La substituting for Zr paired with an O vacancy at the 180° domain wall on (100) in polar orthorhombic (Pca2₁) ZrO$_2$, DW with inverted tetragonal pattern and registered polar layers, defect charge +1, at (0, 0, 0) and (-0.25, -0.25, 0.25) in non-polar parent-cell coordinates, 3c-O site, wall area per defect 51 Å²
functional: LDA on r2SCAN+rVV10 geometries
remark: not checked against measurements; a lower state, in which the wall leaves or distant rows reverse, isn't counted; the wall slides freely from some places; the wall is held partway through a step, so it depends on the defects' spacing; uncorrected for its images' field, which can attract the wall
domain-wall binding energy of the defect (positive = bound): 0.927 eV

zinc-blende GaAs (space group F-43m), Ti on Ga's site, charge 0, spin 1/2, about D2d symmetry, nucleus: Ti with 4 As at 2.51 to 2.52 Å, part of the defect and with the most spin
functional: HSE06
remark: transition-metal guests' couplings missed their lab check; much of the isotropic part may be the PAW potential's error; the orbital term is left out, and may be large
principal value of A(⁴⁷Ti) with the smallest magnitude: 11.4 MHz
⁴⁷Ti principal hyperfine coupling constant (intermediate in magnitude): 11.4 MHz
⁴⁷Ti hyperfine matrix eigenvalue with the largest absolute value: 54.3 MHz
core-polarization (CP) term of the ⁴⁷Ti contact hyperfine interaction: 55.4 MHz